Computed values

- chalcopyrite AgInSe2 [I-42d], electrons: HSE06 + SOC Seebeck coefficient S at T = 600 K and doping concentration 1e+18 cm⁻³ -295 uV/K, Seebeck coefficient S at T = 600 K and doping concentration 1e+19 cm⁻³ -127 uV/K
- monoclinic Ba2SiSe3S [P21/m], electrons in the conduction band: r²SCAN + SOC Seebeck coefficient S at T = 600 K and doping concentration 1e+18 cm⁻³ -631 uV/K, Seebeck coefficient S at T = 600 K and doping concentration 1e+19 cm⁻³ -433 uV/K, Seebeck coefficient S at T = 600 K and doping concentration 1e+20 cm⁻³ -241 uV/K, Seebeck coefficient S at T = 600 K and doping concentration 1e+21 cm⁻³ -96 uV/K
- La4N2S3 [Pnnm], holes: r²SCAN + SOC Seebeck coefficient S at T = 600 K and doping concentration 1e+18 cm⁻³ 643 uV/K, Seebeck coefficient S at T = 600 K and doping concentration 1e+19 cm⁻³ 445 uV/K, Seebeck coefficient S at T = 600 K and doping concentration 1e+20 cm⁻³ 249 uV/K, Seebeck coefficient S at T = 600 K and doping concentration 1e+21 cm⁻³ 83 uV/K
- Hg(IO3)2 [P21], electrons: r²SCAN + SOC Seebeck coefficient S at T = 600 K and doping concentration 1e+18 cm⁻³ -677 uV/K, Seebeck coefficient S at T = 600 K and doping concentration 1e+19 cm⁻³ -479 uV/K, Seebeck coefficient S at T = 600 K and doping concentration 1e+20 cm⁻³ -284 uV/K, Seebeck coefficient S at T = 600 K and doping concentration 1e+21 cm⁻³ -112 uV/K
- rock-salt ScN, electrons in the conduction band: HSE06 + SOC Seebeck coefficient S at T = 600 K and doping concentration 1e+18 cm⁻³ -544 uV/K, Seebeck coefficient S at T = 600 K and doping concentration 1e+19 cm⁻³ -348 uV/K, Seebeck coefficient S at T = 600 K and doping concentration 1e+20 cm⁻³ -164 uV/K, Seebeck coefficient S at T = 600 K and doping concentration 1e+21 cm⁻³ -47 uV/K
- tetragonal Na2CaP4O12 [P4/nbm], electrons in the conduction band: HSE06 + SOC Seebeck coefficient S at T = 600 K and doping concentration 1e+18 cm⁻³ -496 uV/K, Seebeck coefficient S at T = 600 K and doping concentration 1e+19 cm⁻³ -300 uV/K, Seebeck coefficient S at T = 600 K and doping concentration 1e+20 cm⁻³ -126 uV/K
- YGaI [P-3m1], electrons: r²SCAN + SOC (remark: The undoped crystal's own electrons and holes change the coefficient by 10 μV/K or more up to 10²⁰ per cm³ at 300 K, up to 10²¹ at 600 K and up to 10²¹ at 900 K, and the second set's often at heavier doping and lower temperature too. Those values hang on the overlap, and on giving electrons and holes the same relaxation time. r2SCAN can close a real gap. HSE06 gives these bands no gap) Seebeck coefficient S at T = 600 K and doping concentration 1e+18 cm⁻³ -66 uV/K, Seebeck coefficient S at T = 600 K and doping concentration 1e+19 cm⁻³ -66 uV/K, Seebeck coefficient S at T = 600 K and doping concentration 1e+20 cm⁻³ -65 uV/K, Seebeck coefficient S at T = 600 K and doping concentration 1e+21 cm⁻³ -46 uV/K
- SrZrSi2O7 [P21/c], holes: r²SCAN + SOC (remark: The holes are so heavy that they may hop rather than move in bands, which the calculation assumes) Seebeck coefficient S at T = 600 K and doping concentration 1e+18 cm⁻³ 750 uV/K, Seebeck coefficient S at T = 600 K and doping concentration 1e+19 cm⁻³ 552 uV/K, Seebeck coefficient S at T = 600 K and doping concentration 1e+20 cm⁻³ 354 uV/K, Seebeck coefficient S at T = 600 K and doping concentration 1e+21 cm⁻³ 159 uV/K
- rhombohedral BiI3 [R-3], hole carriers: r²SCAN + SOC Seebeck coefficient S at T = 600 K and doping concentration 1e+18 cm⁻³ 731 uV/K, Seebeck coefficient S at T = 600 K and doping concentration 1e+19 cm⁻³ 533 uV/K, Seebeck coefficient S at T = 600 K and doping concentration 1e+20 cm⁻³ 335 uV/K, Seebeck coefficient S at T = 600 K and doping concentration 1e+21 cm⁻³ 138 uV/K
- Ag2SnTeS2 [Cmc21], holes: HSE06 + SOC Seebeck coefficient S at T = 600 K and doping concentration 1e+18 cm⁻³ 622 uV/K, Seebeck coefficient S at T = 600 K and doping concentration 1e+19 cm⁻³ 426 uV/K, Seebeck coefficient S at T = 600 K and doping concentration 1e+20 cm⁻³ 239 uV/K, Seebeck coefficient S at T = 600 K and doping concentration 1e+21 cm⁻³ 95 uV/K
- chalcopyrite CdSiAs2 [I-42d], electrons: r²SCAN + SOC Seebeck coefficient S at T = 600 K and doping concentration 1e+18 cm⁻³ -273 uV/K, Seebeck coefficient S at T = 600 K and doping concentration 1e+19 cm⁻³ -121 uV/K, Seebeck coefficient S at T = 600 K and doping concentration 1e+20 cm⁻³ -124 uV/K
- Sc2Te3 [P-31c], electrons: r²SCAN + SOC (remark: The undoped crystal's own electrons and holes change the coefficient by 10 μV/K or more up to 10¹⁹ per cm³ at 300 K, up to 10²⁰ at 600 K and up to 10²⁰ at 900 K, and the second set's often at heavier doping and lower temperature too. Those values, of which some even have their sign reversed, hang on the gap, and on giving electrons and holes the same relaxation time. r2SCAN usually makes a gap too narrow. HSE06 gives these bands a gap of 0.54 eV) Seebeck coefficient S at T = 600 K and doping concentration 1e+18 cm⁻³ 129 uV/K, Seebeck coefficient S at T = 600 K and doping concentration 1e+19 cm⁻³ 56 uV/K, Seebeck coefficient S at T = 600 K and doping concentration 1e+20 cm⁻³ -268 uV/K, Seebeck coefficient S at T = 600 K and doping concentration 1e+21 cm⁻³ -124 uV/K
- CrB-type VB [Cmcm], electrons: HSE06 + SOC Seebeck coefficient S at T = 600 K and doping concentration 1e+18 cm⁻³ -31 uV/K, Seebeck coefficient S at T = 600 K and doping concentration 1e+19 cm⁻³ -31 uV/K, Seebeck coefficient S at T = 600 K and doping concentration 1e+20 cm⁻³ -31 uV/K, Seebeck coefficient S at T = 600 K and doping concentration 1e+21 cm⁻³ -29 uV/K
- cubic Cs2B12H12 [Fm-3], electrons in the conduction band: r²SCAN + SOC Seebeck coefficient S at T = 600 K and doping concentration 1e+18 cm⁻³ -509 uV/K, Seebeck coefficient S at T = 600 K and doping concentration 1e+19 cm⁻³ -313 uV/K, Seebeck coefficient S at T = 600 K and doping concentration 1e+20 cm⁻³ -135 uV/K
- orthorhombic DyMoB4 [Pbam], electrons in the conduction band: DFT-HSE06 Seebeck coefficient S at T = 600 K and doping concentration 1e+18 cm⁻³ -218 uV/K, Seebeck coefficient S at T = 600 K and doping concentration 1e+19 cm⁻³ -448 uV/K, Seebeck coefficient S at T = 600 K and doping concentration 1e+20 cm⁻³ -275 uV/K, Seebeck coefficient S at T = 600 K and doping concentration 1e+21 cm⁻³ -111 uV/K
- rhombohedral BaPtF [R-3m], electrons in the conduction band: r²SCAN + SOC (remark: The undoped crystal's own electrons and holes change the coefficient by 10 μV/K or more up to 10¹⁸ per cm³ at 600 K and up to 10¹⁹ at 900 K, and the second set's often at heavier doping and lower temperature too. Those values hang on the gap, and on giving electrons and holes the same relaxation time. r2SCAN usually makes a gap too narrow. HSE06 gives these bands a gap of 0.75 eV) Seebeck coefficient S at T = 600 K and doping concentration 1e+18 cm⁻³ -327 uV/K, Seebeck coefficient S at T = 600 K and doping concentration 1e+19 cm⁻³ -257 uV/K, Seebeck coefficient S at T = 600 K and doping concentration 1e+20 cm⁻³ -100 uV/K
- cubic Pd3TlH [Pm-3m], hole carriers: r²SCAN + SOC (remark: The undoped crystal's own electrons and holes change the coefficient by 10 μV/K or more up to 10²¹ per cm³ at 300 K, up to 10²¹ at 600 K and up to 10²¹ at 900 K, and the second set's often at heavier doping and lower temperature too. Those values hang on the overlap, and on giving electrons and holes the same relaxation time. r2SCAN can close a real gap. HSE06 gives these bands no gap) Seebeck coefficient S at T = 600 K and doping concentration 1e+18 cm⁻³ 17 uV/K, Seebeck coefficient S at T = 600 K and doping concentration 1e+19 cm⁻³ 17 uV/K, Seebeck coefficient S at T = 600 K and doping concentration 1e+20 cm⁻³ 17 uV/K, Seebeck coefficient S at T = 600 K and doping concentration 1e+21 cm⁻³ 17 uV/K
- hexagonal KCd(CO3)F [P-6c2], hole carriers: HSE06 + SOC (remark: The holes are so heavy that they may hop rather than move in bands, which the calculation assumes) Seebeck coefficient S at T = 600 K and doping concentration 1e+18 cm⁻³ 857 uV/K, Seebeck coefficient S at T = 600 K and doping concentration 1e+19 cm⁻³ 658 uV/K, Seebeck coefficient S at T = 600 K and doping concentration 1e+20 cm⁻³ 460 uV/K, Seebeck coefficient S at T = 600 K and doping concentration 1e+21 cm⁻³ 259 uV/K
- monoclinic PrNbO4 [C2/c], hole carriers: DFT-HSE06 Seebeck coefficient S at T = 600 K and doping concentration 1e+18 cm⁻³ 762 uV/K, Seebeck coefficient S at T = 600 K and doping concentration 1e+19 cm⁻³ 563 uV/K, Seebeck coefficient S at T = 600 K and doping concentration 1e+20 cm⁻³ 366 uV/K, Seebeck coefficient S at T = 600 K and doping concentration 1e+21 cm⁻³ 180 uV/K
- monoclinic C10H10LiNO3 [C2], hole carriers: r²SCAN + SOC (remark: The holes are so heavy that they may hop rather than move in bands, which the calculation assumes) Seebeck coefficient S at T = 600 K and doping concentration 1e+18 cm⁻³ 724 uV/K, Seebeck coefficient S at T = 600 K and doping concentration 1e+19 cm⁻³ 525 uV/K, Seebeck coefficient S at T = 600 K and doping concentration 1e+20 cm⁻³ 327 uV/K, Seebeck coefficient S at T = 600 K and doping concentration 1e+21 cm⁻³ 131 uV/K
- tetragonal ordered Hg0.5Zn0.5Te [I-42d], hole carriers: HSE06 + SOC Seebeck coefficient S at T = 600 K and doping concentration 1e+18 cm⁻³ 535 uV/K, Seebeck coefficient S at T = 600 K and doping concentration 1e+19 cm⁻³ 339 uV/K, Seebeck coefficient S at T = 600 K and doping concentration 1e+20 cm⁻³ 158 uV/K, Seebeck coefficient S at T = 600 K and doping concentration 1e+21 cm⁻³ 52 uV/K
- trigonal MgBe2N2 [P-3m1], electrons in the conduction band: HSE06 + SOC Seebeck coefficient S at T = 600 K and doping concentration 1e+18 cm⁻³ -650 uV/K, Seebeck coefficient S at T = 600 K and doping concentration 1e+19 cm⁻³ -452 uV/K, Seebeck coefficient S at T = 600 K and doping concentration 1e+20 cm⁻³ -256 uV/K, Seebeck coefficient S at T = 600 K and doping concentration 1e+21 cm⁻³ -85 uV/K
- trigonal Bi2Sn2Te5 [P-3m1], hole carriers: r²SCAN + SOC (remark: The undoped crystal's own electrons and holes change the coefficient by 10 μV/K or more up to 10¹⁹ per cm³ at 300 K, up to 10²⁰ at 600 K and up to 10²⁰ at 900 K, and the second set's often at heavier doping and lower temperature too. Those values hang on the overlap, and on giving electrons and holes the same relaxation time. r2SCAN can close a real gap. HSE06 gives these bands no gap) Seebeck coefficient S at T = 600 K and doping concentration 1e+18 cm⁻³ 116 uV/K, Seebeck coefficient S at T = 600 K and doping concentration 1e+19 cm⁻³ 126 uV/K, Seebeck coefficient S at T = 600 K and doping concentration 1e+20 cm⁻³ 165 uV/K, Seebeck coefficient S at T = 600 K and doping concentration 1e+21 cm⁻³ 73 uV/K
- tetragonal Ca2Sb [I4/mmm], electrons in the conduction band: r²SCAN + SOC (remark: The undoped crystal's own electrons and holes change the coefficient by 10 μV/K or more up to 10¹⁹ per cm³ at 300 K, up to 10²⁰ at 600 K and up to 10²⁰ at 900 K, and the second set's often at heavier doping and lower temperature too. Those values hang on the gap, and on giving electrons and holes the same relaxation time. r2SCAN usually makes a gap too narrow. HSE06 gives these bands a gap of 0.43 eV) Seebeck coefficient S at T = 600 K and doping concentration 1e+18 cm⁻³ -74 uV/K, Seebeck coefficient S at T = 600 K and doping concentration 1e+19 cm⁻³ -79 uV/K, Seebeck coefficient S at T = 600 K and doping concentration 1e+20 cm⁻³ -114 uV/K, Seebeck coefficient S at T = 600 K and doping concentration 1e+21 cm⁻³ -55 uV/K
- BaWO4 [Cmcm], electrons: HSE06 + SOC Seebeck coefficient S at T = 600 K and doping concentration 1e+18 cm⁻³ -577 uV/K, Seebeck coefficient S at T = 600 K and doping concentration 1e+19 cm⁻³ -381 uV/K, Seebeck coefficient S at T = 600 K and doping concentration 1e+20 cm⁻³ -206 uV/K, Seebeck coefficient S at T = 600 K and doping concentration 1e+21 cm⁻³ -105 uV/K
- Ge2As2Te5 [P-3m1], electrons: HSE06 + SOC Seebeck coefficient S at T = 600 K and doping concentration 1e+18 cm⁻³ -144 uV/K, Seebeck coefficient S at T = 600 K and doping concentration 1e+19 cm⁻³ -349 uV/K, Seebeck coefficient S at T = 600 K and doping concentration 1e+20 cm⁻³ -195 uV/K, Seebeck coefficient S at T = 600 K and doping concentration 1e+21 cm⁻³ -95 uV/K
- monoclinic Ca5SnS6 [C2/m], electrons in the conduction band: r²SCAN + SOC Seebeck coefficient S at T = 600 K and doping concentration 1e+18 cm⁻³ -601 uV/K, Seebeck coefficient S at T = 600 K and doping concentration 1e+19 cm⁻³ -403 uV/K, Seebeck coefficient S at T = 600 K and doping concentration 1e+20 cm⁻³ -212 uV/K, Seebeck coefficient S at T = 600 K and doping concentration 1e+21 cm⁻³ -62 uV/K
- triclinic Sb2S3 [P-1], hole carriers: r²SCAN + SOC Seebeck coefficient S at T = 600 K and doping concentration 1e+18 cm⁻³ 656 uV/K, Seebeck coefficient S at T = 600 K and doping concentration 1e+19 cm⁻³ 458 uV/K, Seebeck coefficient S at T = 600 K and doping concentration 1e+20 cm⁻³ 263 uV/K, Seebeck coefficient S at T = 600 K and doping concentration 1e+21 cm⁻³ 96 uV/K
- orthorhombic Cs3OCl [Pnma], hole carriers: r²SCAN + SOC (remark: The holes are so heavy that they may hop rather than move in bands, which the calculation assumes) Seebeck coefficient S at T = 600 K and doping concentration 1e+18 cm⁻³ 840 uV/K, Seebeck coefficient S at T = 600 K and doping concentration 1e+19 cm⁻³ 641 uV/K, Seebeck coefficient S at T = 600 K and doping concentration 1e+20 cm⁻³ 443 uV/K, Seebeck coefficient S at T = 600 K and doping concentration 1e+21 cm⁻³ 245 uV/K
- orthorhombic PNF2 [Cmc21], electrons in the conduction band: r²SCAN + SOC Seebeck coefficient S at T = 600 K and doping concentration 1e+18 cm⁻³ -538 uV/K, Seebeck coefficient S at T = 600 K and doping concentration 1e+19 cm⁻³ -343 uV/K, Seebeck coefficient S at T = 600 K and doping concentration 1e+20 cm⁻³ -180 uV/K, Seebeck coefficient S at T = 600 K and doping concentration 1e+21 cm⁻³ -120 uV/K
- rhombohedral Mg3V2O8 [R-3m], hole carriers: HSE06 + SOC Seebeck coefficient S at T = 600 K and doping concentration 1e+18 cm⁻³ 822 uV/K, Seebeck coefficient S at T = 600 K and doping concentration 1e+19 cm⁻³ 624 uV/K, Seebeck coefficient S at T = 600 K and doping concentration 1e+20 cm⁻³ 425 uV/K, Seebeck coefficient S at T = 600 K and doping concentration 1e+21 cm⁻³ 227 uV/K
- tetragonal Pt5GaP [P4/mmm], electrons in the conduction band: r²SCAN + SOC (remark: The undoped crystal's own electrons and holes change the coefficient by 10 μV/K or more up to 10²¹ per cm³ at 300 K, up to 10²¹ at 600 K and up to 10²¹ at 900 K, and the second set's often at heavier doping and lower temperature too. Those values hang on the overlap, and on giving electrons and holes the same relaxation time. r2SCAN can close a real gap. HSE06 gives these bands no gap) Seebeck coefficient S at T = 600 K and doping concentration 1e+18 cm⁻³ 0 uV/K, Seebeck coefficient S at T = 600 K and doping concentration 1e+19 cm⁻³ 0 uV/K, Seebeck coefficient S at T = 600 K and doping concentration 1e+20 cm⁻³ -1 uV/K, Seebeck coefficient S at T = 600 K and doping concentration 1e+21 cm⁻³ -10 uV/K